- α-cristobalite SiO2(101) with 4.9 single silanols per nm², O atom (in C9H17N2O3Zr; bonded to C and O; accepting an H bond from O; one of 2 alike) of the adsorbed product of the step O-Zr(C5H5)(NMe2)2* + O3 → O-Zr(NMe2)2(C5H5O3)* (earlier: ZrCp(NMe2)3 binds at O-H and loses NMe2 as HNMe2), coverage 0.61 per nm²: r2SCAN ΔSCF on r2SCAN+rVV10 geometries (remark: not checked against measurements; the product may have lower forms) initial-state part of the O 1s shift (relative to O bonded to O in gaseous O3) -0.25 eV